Simulation summary

LDA run on ordered Sn0.5Si0.5C (P-4m2, tetragonal), -0.5% (100) biaxial strain finished: E_strain = 0.895 meV/atom, mean in-plane normal stress in the tension-positive convention = -2.169 GPa
optB88-vdW run on TiNb3Ru8 (P-4m2, tetragonal) finished: DOS within ~0.4 eV of EF = 1.217 states/eV per atom